S2Se2VZr in P-6m2 | rVV10 | electronic density of states near the Fermi level (within about 0.2 eV): 0.324 states/eV per atom | spin polarization near the Fermi level: 8.52 % | largest local magnetic moment (spin contribution): 1.090 μ_B
ordered Zn0.25Cd0.75Se0.25Te0.75 in Amm2 | r2SCAN meta-GGA | electron effective mass: 0.10 mₑ
NiVO4 in P2/c, at 4.5 GPa | PET-OMat-S (machine-learned potential) | volume: 9.9 A^3/atom
Co6MnSc4Ti in P-3m1 | BEEF-vdW (remark: doubtful: it includes the strain energy of another functional's geometry) | enthalpy of formation: -0.31 eV per atom